[rev-vdW-DF2] H₂ adsorbed on a PtSi(011) slab (axes b < a < c), Si-terminated and precovered with 15.8 Si per nm², 1.58 nm² cell (remark: this method missed its lab check on clean surfaces; the search may have missed a lower arrangement of the layer): surface binding energy of the adsorbate, E_b (negative if bound) = -0.07 eV
[r2SCAN+rVV10] polar orthorhombic (Pca21) Hf0.5Zr0.5O2 with Al on 6.25% of the cation sites and H on 3.12% of the anion sites, stress-free, one quasi-random Hf15Zr15Al2O62H2 cell, uniform polarization reversal through the tetragonal structure (remark: this method missed its lab check; real films switch at far lower fields): intrinsic coercive field from max. dE/dP along the path, forward switching = 9.2 MV/cm, E_c (intrinsic, max. path slope, backward) = 6.8 MV/cm
[HISS] bixbyite indium sesquioxide, osmium substituting for indium (OsIn), on the In site with 6 O neighbours at a mean 2.18 Å, net spin 2 μB at charge +3 and 3 μB at charge +2, in a metastable form at charge +3 (remark: such values missed their lab check): spectral width of the emission at T = 0 K (e⁻ capture, initial q = +3) = 0.52 eV
[r2SCAN with semicore states] amorphous ternary oxide containing indium and zinc in a mole ratio of 1 to 2, In atom (bonded to 5 O at 2.09 to 2.19 Å), defect-free, quenched sample 4 (remark: such values missed their lab check, which had only other elements; a learned potential made the glass): nuclear quadrupole interaction constant C_Q(¹¹⁵In) = 334 MHz
[HSE06 on r2SCAN geometries] amorphous ternary oxide containing indium and gallium in a mole ratio of 1 to 5, Ga atom (bonded to 4 O; 2.54 Å from the defect) at interstitial H (charge +1; as a hydroxyl; nearest metals Ga at 2.2 Å, Ga at 2.5 Å, In at 2.6 Å, Ga at 2.8 Å and Ga at 3.0 Å) (remark: such values missed their lab check; a learned potential made the glass): C_Q(⁷¹Ga) = -20.8 MHz
[rev-vdW-DF2 + harmonic transition-state theory] inward N diffusion at Ru(10-11), 1.5 N atoms/nm², from its most stable site up to 2.15 Å deep to that 2.15 to 4.3 Å deep (remark: this method missed its lab check): decadic logarithm of the 200 °C rate coefficient in s⁻¹ = -6.4, decadic logarithm of the 300 °C rate coefficient in s⁻¹ = -3.0, decadic logarithm of the 400 °C rate coefficient in s⁻¹ = -0.6
[HSE06 ΔSCF on r2SCAN+rVV10 geometries] chlorinated α-Al₂O₃(0001) (5.1 terminal Cl/nm², 5.1 bridging OH/nm²), C atom (in C4H10AlO; bonded to H, O and 2 C) of the adsorbed product of the step O-H* + AlMe2(OiPr) → O-AlMe(OiPr)* + CH4, coverage 0.73 per nm² (remark: its lab check passed, but had no case like this; the product may have lower forms): C 1s binding energy (referenced to the vacuum level of the adsorbate-free surface, calibrated to one measured line) = 293.01 eV
[HSE06 at r2SCAN's lattice] baddeleyite (zirconium oxide), nitrogen substituting for oxygen adjacent to titanium substituting for zirconium (NO–TiZr), charge +2, at a 3-fold site of O, C1 symmetry: bond length r(N–O) in the defect centre = 1.354 Å